1. intermetallic Ru2Al3 (I4/mmm, No. 139), Ti diffusion via vacancies, substitutional on the Al site, paired with an Al vacancy, chemical potentials limited by the elemental phases or spontaneous vacancy formation, competing compounds neglected: RPBE on r²SCAN geometries (remark: the same calculation in r2SCAN missed its lab check; a lower, disordered structure isn't counted; an upper bound; diffusion in real samples may be far faster) Ea for diffusion, equilibrium cv, Ru-rich 2.63 eV, Ea for diffusion, equilibrium cv, Al-rich 3.75 eV
2. intermetallic Ni2Al3 (P-3m1, No. 164), Si diffusion via vacancies, substitutional on the Ni site, paired with a Ni vacancy, chemical potentials limited by the elemental phases or spontaneous vacancy formation, competing compounds neglected: PBEsol on r²SCAN geometries (remark: the same calculation in r2SCAN missed its lab check; the whole cell distorts, so it may depend on the cell's size; an upper bound; diffusion in real samples may be far faster) Ea for diffusion, equilibrium cv, Ni-rich 4.59 eV, Ea for diffusion, equilibrium cv, Al-rich 3.03 eV
3. RuSi (Pm-3m), Mo migration by the vacancy mechanism, on Ru's site, paired with a vacancy of Ru, rich limits set by the pure elements or spontaneous vacancies, ignoring other compounds: r2SCAN meta-GGA (remark: this method missed its lab check; may not be converged with the cell's size; an upper bound; diffusion in real samples may be far faster) Ea for diffusion, equilibrium cv, Ru-rich 4.74 eV, Ea for diffusion, equilibrium cv, Si-rich 4.47 eV
4. NbSi2 (niobium disilicide) (P6_222, No. 180), Ru diffusion via vacancies, substitutional on the Nb site, paired with a Nb vacancy, chemical potentials limited by the elemental phases or spontaneous vacancy formation, competing compounds neglected: optB86b-vdW on r²SCAN geometries (remark: the same calculation in r2SCAN missed its lab check; an upper bound; diffusion in real samples may be far faster) Ea for diffusion, equilibrium cv, Nb-rich 8.28 eV, Ea for diffusion, equilibrium cv, Si-rich 6.68 eV
5. HfB2 (hafnium diboride) (P6/mmm, No. 191), W diffusion via vacancies, substitutional on the Hf site, paired with a Hf vacancy, chemical potentials limited by the elemental phases or spontaneous vacancy formation, competing compounds neglected: PBEsol on r²SCAN geometries (remark: the same calculation in r2SCAN missed its lab check; may not be converged with the cell's size; a lower path may be missing; diffusion in real samples may be far faster) Ea for diffusion, equilibrium cv, Hf-rich 11.75 eV, Ea for diffusion, equilibrium cv, B-rich 8.52 eV
6. NbAl3 (niobium trialuminide) (I4/mmm, No. 139), Sn diffusion via vacancies, substitutional on the Al site, paired with an Al vacancy, chemical potentials limited by the elemental phases or spontaneous vacancy formation, competing compounds neglected: PBEsol on r²SCAN geometries (remark: the same calculation in r2SCAN missed its lab check; diffusion in real samples may be far faster) Ea for diffusion, equilibrium cv, Nb-rich 2.27 eV, Ea for diffusion, equilibrium cv, Al-rich 2.84 eV
7. V2AlC (vanadium aluminium carbide) (P6_3/mmc, No. 194), Pd diffusion via vacancies, substitutional on the Al site, paired with V_Al: PBEsol on r²SCAN geometries (remark: the same calculation in r2SCAN missed its lab check; diffusion in real samples may be far faster) Ea for diffusion, equilibrium cv, vs. bulk Al 3.97 eV
8. ZrSi2 (zirconium disilicide) (Cmcm, No. 63), Si vacancy migration, self-diffusion, c shortest and b longest axis (c < a < b), element-rich conditions fixed by the pure elements or spontaneous vacancies, secondary phases disregarded: RPBE on r²SCAN geometries (remark: the same calculation in r2SCAN missed its lab check; diffusion in real samples may be far faster) Ea for diffusion, equilibrium cv, Zr-rich 1.17 eV, Ea for diffusion, equilibrium cv, Si-rich 2.00 eV